DFT results

Q: What does r2SCAN+rVV10 give for orthorhombic Cs5BC5 (space group C222_1)?
A: The density is 2.47 g/cm³, the energy relative to the most stable decomposition products is 57 meV per atom, the E_coh is 4.49 eV per atom and the N(EF) is 0.41 per eV per atom.

Q: What does r2SCAN+rVV10 give for monoclinic NiSi3 (space group P2_1/m)?
A: The density is 4.27 g/cm³, the energy relative to the most stable decomposition products is 121 meV per atom, the E_coh is 4.99 eV per atom and the N(EF) is 0.28 per eV per atom.

Task: estimate the r2SCAN+D4 result for Ge3TeSe2 (space group P3m1).
Answer: density 5.63 g/cm³ and energy relative to the most stable decomposition products 49 meV per atom

Task: estimate the DFT-r2SCAN result for rhombohedral Cs3BO3 (space group R-3c).
Answer: density 4.45 g/cm³, energy relative to the most stable decomposition products 58 meV per atom and E_coh 4.39 eV per atom

Q: What does r2SCAN+rVV10 give for K2HgCd2Te4 (space group C2/c)?
A: The density is 5.36 g/cm³ and the E_coh is 2.43 eV per atom.

Task: estimate the r2SCAN+rVV10 result for orthorhombic Li2Si4O9 (space group Pmc2_1).
Answer: density 2.48 g/cm³, energy relative to the most stable decomposition products 12 meV per atom and E_coh 6.11 eV per atom

Q: What does DFT-r2SCAN give for HfNi3Cu2 (space group R3m)?
A: The density is 10.80 g/cm³, the energy relative to the most stable decomposition products is 44 meV per atom, the E_coh is 4.98 eV per atom and the N(EF) is 0.42 per eV per atom.

Q: What does r2SCAN+rVV10 give for Cs2GaTaSe4S (space group C2)?
A: The density is 5.10 g/cm³, the energy relative to the most stable decomposition products is 22 meV per atom and the E_coh is 4.17 eV per atom.